First-principles data

NiTi2S4 (C2/m) by PBEsol → ρ 4.391 g/cm3, average nearest-neighbor distance 2.340 Å, cell length a 12.49 Å, unit cell dimension b 3.342 Å, cell length c 5.762 Å, cell angle beta (conventional cell) 117.2 deg
BaSe (P63/mmc) by HSE06 → ρ 4.059 g/cm3, average nearest-neighbor distance 3.219 Å, cell length a 5.575 Å, cell length c 6.575 Å, mean bond length between the Ba site and its 4 nearest neighbours 3.236 Å [measured: BaSe (B1, Fm-3m): density = 5.02 g/cm³]
trigonal ZrHfSnS₆ (P3m1, #156) by r²SCAN+rVV10 → ρ 4.721 g/cm3, average nearest-neighbor distance 2.558 Å, cell length a 3.654 Å, cell length c 17.67 Å, mean bond length between the S site and its 3 nearest neighbours 2.558 Å
tetragonal La₂Zn₅In₃ (P4̄m2, #115) by r2SCAN → ρ 7.128 g/cm3, average nearest-neighbor distance 2.764 Å, cell length a 4.482 Å, cell length c 11.01 Å, average distance from the In site to its first coordination shell 2.802 Å